Computed values

| Formula | System | Method | Remark | Oxygen-17 quadrupolar coupling C_Q [MHz] |
|---|---|---|---|---|
| amorphous indium-zinc oxide (1:3 In:Zn) | O atom (bonded to 2 In and 2 Zn; 3.18 Å from the defect) at an O vacancy with one H 3.4 Å away (charge -1; as H on metal; the missing O was bonded to 3 In and 1 Zn; the metals nearest to the vacant site are In at 1.7 Å, Zn at 2.0 Å, Zn at 2.2 Å, Zn at 2.7 Å and Zn at 3.0 Å) | HSE06 on r2SCAN geometries | such values missed their lab check; a learned potential made the glass; it may ionize in a larger cell; metals trap two of the electrons, and in HSE06 such forms are almost never as stable as charge +1 | 3.13 |